DFT results

Mo(110)/a-Al2O3/Mo(110) (+6.2 O/nm²), La on Mo's site (0.6 Å outside the electrode's outer plane; nearest its centre are La at 0.0 Å, O at 2.3 Å and O at 2.4 Å) in a stack
functional: PBEsol on r2SCAN geometries
remark: atoms' shifts narrowly missed their lab check; one small model of the interface; the stack has a lower, rebuilt form
change in initial-state Mo 3d binding energy caused by the defect at one atom 3.1 Å from its centre: -0.15 eV
change in initial-state Al 2p binding energy caused by the defect at one atom 3.2 Å from its centre: 0.02 eV
defect-induced Mo 3d core-level binding energy shift (initial-state approximation, mean of 2 atoms at 3.2 Å from the defect centre): -0.07 eV
change in initial-state O 1s binding energy caused by the defect at one atom 3.3 Å from its centre: 0.06 eV
change in initial-state Mo 3d binding energy caused by the defect at one atom 3.3 Å from its centre: -0.06 eV
change in initial-state Al 2p binding energy caused by the defect at one atom 3.4 Å from its centre: 0.01 eV